Computed values

bare Cu(111), band of the bend of CH bonded to two C (mixed with the bend of CH bonded to two C and Cu; bend of NH bonded to C and two Cu; the 2nd highest in wavenumber of 8 such; one mode per cell) at the reacting site after the step aniline → NHPh* + H* (aniline dissociates at a bond to H), 0.9 nm² cell | r2SCAN+rVV10 (remark: not checked against measurements; the product may have lower forms) | surface-normal component of the infrared intensity per cell 1.4 km/mol
amorphous SiO2 surface with 4.1 OH groups per nm², band of the Si-O stretch of OH bonded to Si (mixed with the motion of the slab's own bonds; 4 modes per cell) at the reacting site before the step O-H* + SiMe3(NMe2) → O-SiMe2(NMe2)* + CH4, 1.5 nm² supercell | DFT (PBEsol) (remark: not checked against measurements; one small patch, and a learned potential made the glass; rough, from few k-points) | in-plane IR intensity per cell (x + y) 580 km/mol